Crystal & Symmetry & Theory & Result \\
\hline
AlSrSiN$_3$ & #4 & DFT-PBEsol & formation energy per atom -1.36 eV/atom \\
OsNaF$_6$ & #148 & DFT-HSE06 & softest optical mode frequency at q = 0 (negative if unstable) -80.85 cm⁻¹ \\